The band of the torsion of OH bonded to Ga (one mode per cell) at the reacting site before the step O-H* + SiMe3(NMe2) → O-SiMe3* + HNMe2 on InGaZnO₄ (amorphous, surface OH: 6.9 nm⁻²) (supercell cross-section 1.2 nm²) was studied in PBEsol (remark: not checked against measurements; one small patch, and a learned potential made the glass), where its I_IR per cell (E ⊥ surface) equals 0.9 km/mol.

Within r2SCAN+rVV10, the band of the antisymmetric N-H stretch of hydrogen-bonded NH2 bonded to Si (one mode per cell) at the reacting site after the step N-H* + HfCl4 → N-HfCl3* + HCl on amorphous Si3N4 with 4.3 NH2 and 4.3 NH per nm² (1.2 nm² cell) (remark: not checked against measurements; one small patch, and a learned potential made the glass; the product may have lower forms) is found to have an I_IR per cell (E ⊥ surface) of 6.8 km/mol.

Within PBEsol ΔSCF on r2SCAN+rVV10 geometries, a C atom (bonded to N and 3 C; one of 2 alike) of intact adsorbed SiH2(NHtBu)2 on bare Cu(111) (coverage 0.67 per nm²) (remark: its lab check passed, but had no case like this; a charge-transfer final state, so the main line may lie higher) is found to have a C 1s binding energy (referenced to the Fermi level, calibrated to one measured line) of 286.37 eV.

Within PBEsol, the band of the symmetric C-H stretch of CH2 bonded to C and Ir (one mode per cell) at the reacting site after the step Pt(MeCp)Me3 → C9H15Pt* + H* (Pt(MeCp)Me3 dissociates at a C-H bond of the ring's methyl) on Ir(111), with a quarter layer of O in fcc hollows (2×2) (supercell cross-section 1.0 nm²) (remark: the product may have lower forms) is found to have an average length of the stretching bonds of 1.102 angstrom.

Mg on Al's site next to Zr on Al's site in alpha-Al2O3 (R-3c) (charge 0, atom: O with 2 Al at 1.81 to 1.91 Å, 1 Zr at 1.95 Å and 1 Mg at 2.13 Å, 2.0 Å from the defect) was studied in r2SCAN, where its net Bader charge on O in the ground state equals -1.51 e and its change in O Bader charge relative to the perfect crystal equals 0.16 e.

A nearest-neighbor Ca_Al–Zr_Al pair in AlN (charge-state-specific ground-state geometry) was studied in HSE06 (remark: its two charges lie on unlike sites or axes; not checked against measurements), where its (+1/0) charge transition level above the VBM at -1.5% hydrostatic volume change equals 0.629 eV, its (+1/0) charge transition level above the VBM at +1.5% hydrostatic volume change equals 0.612 eV, its thermodynamic transition level ε(+1/0) relative to the valence band maximum under -2% biaxial strain in the (001) plane equals 0.813 eV, its thermodynamic transition level ε(+1/0) relative to the valence band maximum under +2% biaxial strain in the (001) plane equals 0.429 eV, its thermodynamic transition level (+1/0) relative to the valence band maximum, uniaxial stress along [100] giving -1% strain, energetically preferred orientation equals 0.669 eV and its thermodynamic transition level (+1/0) relative to the valence band maximum, uniaxial stress along [100] giving +1% strain, energetically preferred orientation equals 0.602 eV.

A nearest-neighbor B_Mg–Ti_Mg pair in MgO (charge -1, spin 1, about Cs symmetry, nucleus: Mg with 6 O at 1.96 to 2.14 Å, 6.64 Å from the atom with the most spin) was studied in HSE06, where its magnesium-25 quadrupole coupling constant eQV_zz/h equals -9.33 MHz, its η equals 0.06, its atomic spin population (Voronoi partitioning) equals 0.004 electrons, its s-orbital spin population in the atom's PAW sphere equals 0.001 electrons and its p contribution to the site's PAW-sphere spin magnetisation equals 0.001 electrons.

Within r2SCAN, Mo_Co at the Si-terminated CoSi₂(111)/N-terminated WC-type TaN(0001) coincidence interface (Γ = 1/0.86 atoms/nm², 7:12 interface supercell, twisted by 10.9°, TaN lattice strained -2.2% and -2.2%) (remark: this method missed its lab check; an idealized interface, with no sites tried inside the TaN; a lower structure may exist; the clean interface may be only metastable; the conductor would break within itself first; the fracture surfaces are metastable) is found to have a Rice-Wang strengthening energy per solute atom (positive = strengthening, negative = embrittling), solute remaining on the CoSi₂ surface of 1.44 eV and a change in interfacial work of separation ΔW_sep per area, solute on the CoSi₂ side after fracture of 0.27 J/m2.

Interstitial Fe in C (Fd-3m) (charge +2) was studied in PBEsol (remark: from a small supercell, whose images affect the defect strongly), where its separation between the iron atom and each of its 3 nearest carbon atoms equals 1.76 angstrom, its Fe–C stretching force constant for the 3 nearest C neighbors equals 23.1 eV/Å², its 4th shortest Fe–C interatomic distance equals 1.77 angstrom, its spring constant along the line from iron to the 4th closest carbon atom equals 20.2 eV/Å², its Fe–C distance (5th to 7th nearest C atoms) equals 1.89 angstrom and its k_stretch(Fe–C) for the 5th–7th nearest C equals 14.6 eV/Å².

The etch step (*O)2Si(OH)2 + HF(g) + NH3(g) → (*O)SiF(OH)2 + *OH + NH3(g) (HF breaking the Si-O back bond, with NH3 as the proton's relay) on α-quartz SiO2(0001) with 9.7 geminal silanols per nm² (1.44 nm² cell) was studied in ωB97M-V//r2SCAN+rVV10 (remark: r2SCAN+rVV10 missed its lab check on barriers; a lower path may exist), where its activation barrier relative to the adsorbed state equals 1.42 eV.

Within PBEsol ΔSCF on r2SCAN+rVV10 geometries, an F atom (bonded to 2 Hf of the surface; one of 3 alike) of reacted NF3 (split into N (on O) and 3 × F (on Hf)) on bare m-HfO₂(001) surface (surface coverage 0.95 nm⁻²) (remark: its lab check passed, but had no case like this; the surface is metastable, as it has a lower form; other products may be lower) is found to have a BE(F 1s) relative to E_vac of the surface prior to adsorption (single-line experimental calibration) of 690.58 eV.

Within rev-vdW-DF2//r2SCAN+rVV10, the reaction H(surface) + HBr(g) → Br(surface) + H2(g) on Ge(100)-(2×1), with one H on each dimer atom, after replacing 4.7 H per nm² by Br (1.28 nm² cell) (remark: r2SCAN+rVV10 missed its lab check on metals) is found to have an avg. reaction energy, zero to current coverage of -0.85 eV and a mean energy change of the reaction on going from 3.1 nm⁻² to this coverage of -0.78 eV.

A suspended (110)-oriented film, 2.29 nm in thickness, of cubic OsSi (Pm3̄m, #221) (11-monolayer film, J ∥ [001], 300 K) was studied in RPBE on rescaled r2SCAN geometries (remark: not checked against measurements), where its width-normalized ballistic conductance equals 17.3 G₀/nm, its conductance per unit cross-section in the ballistic limit equals 0.581 ×10¹⁵ S/m², its ratio of ballistic conductance per cross-sectional area to that of the bulk equals 1.27 and its conductivity normalised by its bulk value at the same constant τ equals 0.913.

Within PBEsol, O at a vacancy of Cu near Cu on Al's site in trigonal Cu₂Al₃ (P3̄m1, #164) (replacing a single Al atom at Wyckoff position 2d) (remark: not checked against measurements) is found to have a formation energy relative to that of interstitial O next to a vacancy of Al, vacancy on the 2d Al site of -1.30 eV.

Within r2SCAN, Te_Sb in GaSb (charge +1, atom: Ga with 3 Sb at 2.64 to 2.65 Å and 1 Te at 2.76 Å, 2.8 Å from the defect) is found to have a net Bader charge on Ga in the ground state of 0.37 e and a change in Ga Bader charge relative to the perfect crystal of 0.06 e.

As_Te in cubic ordered Mg₀.₇₅Cd₀.₂₅Te (P4̄3m, #215) (ordered alloy, elemental reference states for all atomic chemical potentials) was studied in rev-vdW-DF2 with HSE06 band edges (remark: not checked against measurements), where its energy of defect formation with the Fermi level at the gap centre equals 1.24 eV and its ground-state defect charge for E_F − E_V = E_g/2 equals -1 e.

Within DD-RSH-CAM, Ga on Sn's site in Zn2SnO4 (P4122) is found to have a d_min(Ga–O), q = +1 of 1.90 angstrom, an off-center displacement of Ga (charge state +1) of 0.28 angstrom, a d_min(Ga–O), q = -1 of 1.95 angstrom and an off-center displacement of Ga (charge state -1) of 0.02 angstrom.

Within HSE06, Sc on Hf's site in HfZrO4 (Pc) (polar orthorhombic phase, Hf and Zr in alternate (001) planes, charge 0, spin 1/2, about C1 symmetry, nucleus: O with 2 Zr at 2.04 to 2.14 Å and 1 Hf at 2.15 Å, 2.77 Å from the atom with the most spin) (remark: a lower, rearranged state exists) is found to have a principal component of A(¹⁷O) with the smallest absolute value of -0.66 MHz, a ¹⁷O A-tensor eigenvalue of intermediate magnitude of -0.75 MHz, a ¹⁷O principal hyperfine coupling constant (largest in magnitude) of -13.8 MHz and a core contribution to the ¹⁷O Fermi contact term of 3.43 MHz.

Within HSE06, interstitial O near the Ge(001)/HfO₂ interface (0.5 Å into the Ge from interface 1, the upper (001) face of Ge against HfO2, bonded to 2 Ge at charge +2, bonded to 1 Ge + 1 Hf at charge -2) (remark: one site in one model) is found to have a net magnetic moment (spin only) in charge state 0 of 0.00 μB, a shortest bond length of the O atom, to Ge, charge state 0 of 1.726 angstrom and a q_IAO(O), charge state 0 of -0.80 e.

Within r2SCAN, a Ga atom (bonded to 4 O; 3.42 Å from the defect) at an O vacancy (charge 0; the missing O was bonded to 3 Ga; nearest metals Ga at 1.5 Å, Ga at 1.6 Å, Ga at 2.3 Å, Ga at 3.4 Å and Ga at 3.4 Å) in amorphous Ga-Zn-O with Ga:Zn = 5:1 (remark: such values missed their lab check; a learned potential made the glass) is found to have a C_Q (e²qQ/h) of ⁷¹Ga of 16.6 MHz and a quadrupole asymmetry parameter η of 0.59.

GeH₄/monolayer WS₂, freestanding (coverage 0.72 × 10¹⁴ cm⁻², molecular state) was studied in r2SCAN+rVV10, where its min. nonbonded d(Ge···S), Ge in adsorbate, S in surface equals 3.52 angstrom and its largest change in Ge–H bond distance upon adsorption equals 0.003 angstrom.

Within r2SCAN, monolayer α-In₂Se₃-type Al₂SeTe₂ whose planes run Se, Al, Te, Al, Te from the bottom (relaxed starting from the polar arrangement, bottom metal 4-fold, top metal 6-fold coordinated) (remark: not checked against measurements; another form is lower than the polar one) is found to have a lattice const. of 3.975 angstrom, an out-of-plane distance Δz between the two surface atomic planes of 6.68 angstrom, a height of the middle anion above the metals' mean of 0.408 angstrom, a 2D sheet polarization normal to the plane (positive toward the top) of -12.28 pC/m and a step in the planar-averaged electrostatic potential, upper vacuum minus lower of -1.387 V.

WOCl₄ adsorbed on TiN(111) terminated by a NH monolayer that continues the N sublattice (coverage 1.08 × 10¹⁴ cm⁻², molecular state) was studied in vdW-DF2 (remark: not checked against measurements; an idealized termination), where its E_slab+ads − E_slab − E_ads,free equals -1.83 eV.

CH3 adsorbed on Rh(211) precovered with 1.7 acac per nm² (1.78 nm² cell, acac: acetylacetonate) was studied in rev-vdW-DF2, where its net charge of the adsorbed species by Bader analysis equals -0.18 e, its adsorption-induced work function change equals -0.07 eV and its highest harmonic wavenumber of the adsorbate equals 3009 cm^-1.